r2SCAN+rVV10 gives BaPdPtBi2 [P21/m] a platinum electric field gradient (Vzz) of -3.00 ×10²¹ V/m² and an EFG asymmetry (Pt) of 0.51. r2SCAN gives YbPdAuSi₂ [I4̄m2] a palladium electric field gradient (Vzz) of 0.30 ×10²¹ V/m², a Pd quadrupolar coupling constant CQ (absolute value) of 4.79 MHz, a frequency of the uppermost Pd NQR line of 1.44 MHz, a gold electric field gradient (Vzz) of -0.74 ×10²¹ V/m² and an EFG asymmetry (Au) of 0.00. r2SCAN predicts that SrAu₂GaSn [I4̄m2] has a gold electric field gradient (Vzz) of -9.95 ×10²¹ V/m² and an EFG asymmetry (Au) of 0.85. r2SCAN gives DyPt2Si [Pnma] a platinum electric field gradient (Vzz) of -17.3 ×10²¹ V/m², an EFG asymmetry (Pt) of 0.42 and an EFG asymmetry (Si) of 0.32. r2SCAN+rVV10 gives CsHg2AlS4 [I222] a mercury electric field gradient (Vzz) of -68.7 ×10²¹ V/m² and an EFG asymmetry (Hg) of 0.05. r2SCAN predicts that AuInS₂ [P2/c] has a gold electric field gradient (Vzz) of -43.3 ×10²¹ V/m², an EFG asymmetry (Au) of 0.01, an Au quadrupolar coupling constant CQ (absolute value) of 573 MHz and a frequency of the uppermost Au NQR line of 286 MHz. r2SCAN+rVV10 predicts that CsTl2HgCl5 [I4/mcm] has a mercury electric field gradient (Vzz) of -8.45 ×10²¹ V/m², an EFG asymmetry (Hg) of 0.00, a Hg quadrupolar coupling constant CQ (absolute value) of 79.1 MHz and a frequency of the uppermost Hg NQR line of 39.6 MHz. r2SCAN predicts that La2Ni3PtGe4 [P-4m2] has a platinum electric field gradient (Vzz) of -8.48 ×10²¹ V/m² and an EFG asymmetry (Pt) of 0.00. r2SCAN predicts that LaMg₂AuIn [I4mm] has a gold electric field gradient (Vzz) of -5.84 ×10²¹ V/m², an EFG asymmetry (Au) of 0.00, an Au quadrupolar coupling constant CQ (absolute value) of 77.2 MHz and a frequency of the uppermost Au NQR line of 38.6 MHz. r2SCAN+rVV10 gives C12H24HgI2O6 [C2/m] a mercury electric field gradient (Vzz) of -46.5 ×10²¹ V/m², an EFG asymmetry (Hg) of 0.01, a Hg quadrupolar coupling constant CQ (absolute value) of 435 MHz and a frequency of the uppermost Hg NQR line of 218 MHz. r2SCAN predicts that NiPdPtCu [P4mm] has a platinum electric field gradient (Vzz) of 6.54 ×10²¹ V/m² and an EFG asymmetry (Pt) of 0.00. r2SCAN predicts that Ti2Cu2Au [P4/mbm] has a gold electric field gradient (Vzz) of 29.7 ×10²¹ V/m², an EFG asymmetry (Au) of 0.00, an Au quadrupolar coupling constant CQ (absolute value) of 393 MHz and a frequency of the uppermost Au NQR line of 196 MHz. r2SCAN gives Ca₂Ni₃IrAs₄ [P4̄m2] an iridium electric field gradient (Vzz) of -12.0 ×10²¹ V/m² and an EFG asymmetry (Ir) of 0.00. r2SCAN predicts that SrPt₂Al₅ [Immm] has a platinum electric field gradient (Vzz) of 1.79 ×10²¹ V/m² and an EFG asymmetry (Pt) of 0.40. r2SCAN gives TiNiPdAu [I4̄m2] a palladium electric field gradient (Vzz) of -0.08 ×10²¹ V/m², a Pd quadrupolar coupling constant CQ (absolute value) of 1.34 MHz and a frequency of the uppermost Pd NQR line of 0.401 MHz. r2SCAN gives MgPt₃Ga₂ [P6/mmm] a platinum electric field gradient (Vzz) of 16.8 ×10²¹ V/m² and an EFG asymmetry (Pt) of 0.81. r2SCAN+rVV10 gives Cs₂HgSn₃S₈ [P2₁2₁2₁] a mercury electric field gradient (Vzz) of 7.14 ×10²¹ V/m², an EFG asymmetry (Hg) of 0.20, a Hg quadrupolar coupling constant CQ (absolute value) of 66.9 MHz and a frequency of the uppermost Hg NQR line of 33.6 MHz. r2SCAN gives Sr₂Pt₂Au [C2/c] a gold electric field gradient (Vzz) of -25.7 ×10²¹ V/m², an EFG asymmetry (Au) of 0.20, an Au quadrupolar coupling constant CQ (absolute value) of 340 MHz and a frequency of the uppermost Au NQR line of 171 MHz. r2SCAN gives AcThPt₂ [R3̄m] a platinum electric field gradient (Vzz) of -0.19 ×10²¹ V/m² and an EFG asymmetry (Pt) of 0.00. r2SCAN predicts that BaSrCa₂Pd [P4/mmm] has a palladium electric field gradient (Vzz) of 1.56 ×10²¹ V/m², a Pd quadrupolar coupling constant CQ (absolute value) of 25.0 MHz and a frequency of the uppermost Pd NQR line of 7.49 MHz. r2SCAN predicts that TlCrOsO₆ [P312] has an osmium electric field gradient (Vzz) of -3.93 ×10²¹ V/m², an EFG asymmetry (Os) of 0.87, an Os quadrupolar coupling constant CQ (absolute value) of 81.8 MHz and a frequency of the uppermost Os NQR line of 45.8 MHz. r2SCAN gives Ta₂Ru₃Pt₃ [Pmmm] a tantalum electric field gradient (Vzz) of 1.12 ×10²¹ V/m², an EFG asymmetry (Ta) of 0.38, a Ta quadrupolar coupling constant CQ (absolute value) of 85.8 MHz and a frequency of the uppermost Ta NQR line of 18.1 MHz. r2SCAN gives TiV₂Au [Ama2] a gold electric field gradient (Vzz) of 1.20 ×10²¹ V/m² and an EFG asymmetry (Au) of 0.99. r2SCAN gives LuAu4 [I4/m] a gold electric field gradient (Vzz) of -7.66 ×10²¹ V/m² and an EFG asymmetry (Au) of 0.69. r2SCAN+rVV10 predicts that RbHgGeSe3 [C2/m] has a mercury electric field gradient (Vzz) of -65.2 ×10²¹ V/m² and an EFG asymmetry (Hg) of 0.22. r2SCAN gives MgPtZn₂ [Pmmn] a platinum electric field gradient (Vzz) of 5.41 ×10²¹ V/m² and an EFG asymmetry (Pt) of 0.97. r2SCAN+rVV10 gives BaOsO₄Br [C2/m] an osmium electric field gradient (Vzz) of 21.3 ×10²¹ V/m² and an EFG asymmetry (Os) of 0.15. r2SCAN gives Ti₃Pt₂In₃ [P6̄2m] a platinum electric field gradient (Vzz) of 7.48 ×10²¹ V/m² and an EFG asymmetry (Pt) of 0.01. r2SCAN predicts that Ca₈Al₂Si [Immm] has an aluminum electric field gradient (Vzz) of -1.67 ×10²¹ V/m², an EFG asymmetry (Al) of 0.11, an Al quadrupolar coupling constant CQ (absolute value) of 5.91 MHz, a frequency of the uppermost Al NQR line of 1.77 MHz, a silicon electric field gradient (Vzz) of -3.10 ×10²¹ V/m² and an EFG asymmetry (Si) of 0.75. r2SCAN+rVV10 gives Rb₂HgZn₂Se₄ [C2/m] a mercury electric field gradient (Vzz) of 45.0 ×10²¹ V/m² and an EFG asymmetry (Hg) of 0.06. r2SCAN gives NpOsPN [P4/nmm] an osmium electric field gradient (Vzz) of 25.5 ×10²¹ V/m², an EFG asymmetry (Os) of 0.00, an Os quadrupolar coupling constant CQ (absolute value) of 531 MHz and a frequency of the uppermost Os NQR line of 265 MHz. r2SCAN predicts that SrAu2InAl [I-4m2] has a gold electric field gradient (Vzz) of -6.91 ×10²¹ V/m² and an EFG asymmetry (Au) of 0.03.